According to r2SCAN, the (010) facet of VPd5 (space group Cmmm) (11.4 Å film) has an E_vac − EF of 4.7 eV. According to PBEsol, a neutral Al-on-P antisite (next to 1 Al and 3 In) in InAlPAs (space group R3m) (32-atom cell) (remark: doubtful) has a M_tot per cell of 0.221 μB and a highest spin magnetic moment among all atomic sites of 0.020 μB.